{"formula": "orthorhombic Rh3Zr2Hf3", "sg": "No. 71", "xc": "r2SCAN", "plasma energy [eV]": 4.14, "rms electron group velocity at EF [×10⁵ m/s]": 4.67, "ρ0 × λ [×10⁻¹⁶ Ω m²]": 14.3, "ħω_p,min [eV]": 2.61, "largest intraband plasma frequency [eV]": 5.35, "ρλ product along the best axis [×10⁻¹⁶ Ω m²]": 8.69}
{"formula": "rhombohedral Tm3SmRb4Se8", "sg": "No. 166", "xc": "r2SCAN+rVV10", "hole effective mass in the ab plane [m_e]": 0.50, "c-axis hole mass mh,c [m_e]": 3.5}
{"formula": "hexagonal Sn6V6Tm", "sg": "No. 191", "xc": "r2SCAN", "elastic constant C11 [GPa]": 254, "elastic constant C12 [GPa]": 75.8, "elastic constant C13 [GPa]": 59.9, "elastic constant C33 [GPa]": 268, "elastic constant C44 [GPa]": 79.2}
{"formula": "orthorhombic IrCo4", "sg": "No. 74", "xc": "r2SCAN", "enthalpy of formation [eV atom⁻¹]": 0.04}
{"formula": "tetragonal PdAg5F8", "sg": "No. 82", "xc": "r2SCAN", "K/G": 7.37, "P-wave velocity VP [km/s]": 3.34, "transverse acoustic velocity [km/s]": 1.13, "mean sound velocity vm [km/s]": 1.29, "Debye characteristic temperature [K]": 162, "minimum lattice thermal conductivity [W/mK]": 0.55}
{"formula": "triclinic C26H34Ag2N10O6", "sg": "No. 2", "xc": "r2SCAN+rVV10", "elastic constant C45 [GPa]": -0.3, "elastic constant C46 [GPa]": -2.1, "elastic constant C56 [GPa]": 1.6}
{"formula": "AcCuTh2N4", "sg": "Cmcm", "xc": "r2SCAN+SOC", "spin splitting of the valence band [meV]": 0.00, "coefficient α of the SOC-induced valence-band spin splitting [eV Å]": 0.00, "energy separation of the spin-split conduction bands [meV]": 0.00, "conduction band spin splitting parameter αc [eV Å]": 0.00}
{"formula": "monoclinic ZnRbCsI4", "sg": "No. 11", "xc": "r2SCAN+rVV10", "absolute value of the nuclear quadrupole coupling constant of rubidium [MHz]": 6.69, "highest zero-field quadrupole resonance frequency of the Rb nuclei [MHz]": 3.79, "principal component of the electric field gradient at the zinc site [×10²¹ V/m²]": 0.81, "η of the EFG at Zn": 0.29, "absolute value of the nuclear quadrupole coupling constant of zinc [MHz]": 2.39, "highest zero-field quadrupole resonance frequency of the Zn nuclei [MHz]": 0.705}
{"formula": "monoclinic Zr2As2O12S", "sg": "No. 9", "xc": "r2SCAN", "principal component of the electric field gradient at the sulfur site [×10²¹ V/m²]": -0.96, "η of the EFG at S": 0.97, "absolute value of the nuclear quadrupole coupling constant of sulfur [MHz]": 1.62, "highest zero-field quadrupole resonance frequency of the S nuclei [MHz]": 0.927}
{"formula": "CaCuAs2", "sg": "Pnma", "xc": "r2SCAN", "average partial charge on calcium by Bader partitioning [e]": 1.42, "average partial charge on copper by Bader partitioning [e]": 0.14, "average partial charge on arsenic by Bader partitioning [e]": -0.78}
{"formula": "trigonal PdYTeO6", "sg": "No. 163", "xc": "r2SCAN", "abs(m_spin) on Pd (SOC) [μB]": 0.57}
{"formula": "BaPdAl4", "sg": "Pmma", "xc": "r2SCAN", "elastic constant C44 [GPa]": 32.3, "elastic constant C55 [GPa]": 30.1, "elastic constant C66 [GPa]": 62.0}